Calculated properties

rhombohedral Zn15Ag2Ba2 (R-3m) | DFT-r2SCAN | electric field gradient Vzz at Ba: 1.88 ×10²¹ V/m² | EFG asymmetry (Ba): 0.00 | size of the Ba NMR quadrupolar coupling CQ: 10.7 MHz | highest-frequency Ba NQR line: 5.37 MHz | electric field gradient Vzz at Ag: 5.44 ×10²¹ V/m² | EFG asymmetry (Ag): 0.00